Calculated properties

Calculations on Zr9B10N4 (space group P-6m2) with DFT (r2SCAN) yield a B_0 of 249 GPa.
With DFT (r2SCAN), we obtain for Fe₃Cu₅ (space group No. 12) a V/N of 12 A^3/atom.